C-on-Si substitutional center near the interface of SiO2 with the polar basal planes of 4H-SiC, 1.4 Å into the 4H-SiC from interface 2, the C face, (000-1), of 4H-SiC against SiO2, at a site bonded to 4 C | HSE06 (remark: one site in one model) | net spin magnetic moment in charge state -1: 1 μ_B | d_min of the C atom (bond to C, q = -1): 1.528 Å | net atomic charge on the C atom from IAO population analysis, charge state -1: 0.10 e | Hirshfeld spin on the main spin-bearing atom, C, q = -1: 0.58 μ_B
an O vacancy with added H near the interface of amorphous SiO2 on amorphous InGaZnO4 (model 2), 1.8 Å into the amorphous SiO2 from interface 2 | HSE06 (remark: one site in one model) | net spin magnetic moment in charge state +1: 0.00 μ_B | shortest bond distance from the H atom, to a neighbouring Si, charge state +1: 1.466 Å | net atomic charge on the H atom from IAO population analysis, charge state +1: -0.17 e
O vacancy with added H near the amorphous Al2O3/amorphous InGaZnO4 interface, 2.0 Å into the amorphous Al2O3 from interface 1 | HSE06 (remark: one site in one model; the passivant doesn't stay bonded at the defect; its depth differs with its charge) | net spin magnetic moment in charge state +3: 0.00 μ_B | shortest bond distance from the H atom, to a neighbouring O, charge state +3: 0.990 Å | net atomic charge on the H atom from IAO population analysis, charge state +3: 0.38 e
a Si vacancy near the interface of SiO2 on Si(111), 0.9 Å into the Si from interface 1, at a site bonded to 1 O + 3 Si | HSE06 (remark: one site in one model) | net spin magnetic moment in charge state 0: 0.00 μ_B | closest O···Si approach across the vacancy at charge state 0: 1.71 Å